We ran r²SCAN on BeCaO2 (No. 122) (under biaxial strain of +1.5% in the (001) plane) and found that its E_onset (α = 10 μm⁻¹) is 6.158 eV, its optical reflectivity at a wavelength of 589 nm is 9.273 %, its refractive index at 589 nm is 1.876, its imaginary refractive index (589 nm) is 0.000, its refractive index at 193 nm is 2.569 and its imaginary refractive index (193 nm) is 0.366.